Calculated properties

According to r²SCAN and r²SCAN+rVV10, Sn2P2Se6 (tin hexaselenohypodiphosphate) (space group P21/c) has an ion-clamped dielectric constant of 9.98, a lattice contribution to the permittivity ε_latt of 31.3, an optical index n of 3.16, an optical birefringence of 0.181, a sub-bandgap reflectance of 0.269 and an electronic contribution to the polarizability of 46.2 Å³ per formula unit.
At the r²SCAN+U and HSE06 level, Cr1 F4 Sn1 (space group C2/c) (remark: has imaginary modes) shows an ion-clamped dielectric constant of 3.01, an optical index n of 1.74, an optical birefringence of 0.039, a sub-bandgap reflectance of 0.072, an electronic contribution to the polarizability of 8.41 Å³ per formula unit and a maximum polar-mode LO frequency ω_LO of 515 cm⁻¹.
At the r²SCAN and r²SCAN+rVV10 level, Ba3 Bi2 N2 Sr3 (space group P63/mmc) shows an ion-clamped dielectric constant of 9.38, a lattice contribution to the permittivity ε_latt of 19.8, an optical index n of 3.06, an optical birefringence of 0.035, a sub-bandgap reflectance of 0.258 and an electronic contribution to the polarizability of 54.0 Å³ per formula unit.
According to r2SCAN meta-GGA, MgSnO3 (space group R3c) has an ion-clamped dielectric constant of 3.74, a lattice contribution to the permittivity ε_latt of 6.83, an optical index n of 1.93, an optical birefringence of 0.006, a sub-bandgap reflectance of 0.101 and an electronic contribution to the polarizability of 6.34 Å³ per formula unit.
According to HSE06 hybrid DFT, Mg2 N3 Ta1 (space group C2/m) has an ion-clamped dielectric constant of 6.83, an optical index n of 2.61, an optical birefringence of 0.319, a sub-bandgap reflectance of 0.199 and an electronic contribution to the polarizability of 9.83 Å³ per formula unit.
At the r²SCAN and r²SCAN+rVV10 level, PbIBr (space group Pnma) shows an ion-clamped dielectric constant of 6.44, a lattice contribution to the permittivity ε_latt of 31.9, an optical index n of 2.54, an optical birefringence of 0.207, a sub-bandgap reflectance of 0.189 and an electronic contribution to the polarizability of 15.5 Å³ per formula unit.
At the r²SCAN+U and HSE06 level, Ni1 O10 P2 V2 (space group P21/c) shows an ion-clamped dielectric constant of 3.63, a lattice contribution to the permittivity ε_latt of 4.99, an optical index n of 1.91, an optical birefringence of 0.196, a sub-bandgap reflectance of 0.097 and an electronic contribution to the polarizability of 18.9 Å³ per formula unit.
According to HSE06 hybrid DFT, Tl2TiGe3O9 (space group P63/m) has an ion-clamped dielectric constant of 3.96, an optical index n of 1.99, an optical birefringence of 0.027, a sub-bandgap reflectance of 0.110 and an electronic contribution to the polarizability of 26.0 Å³ per formula unit.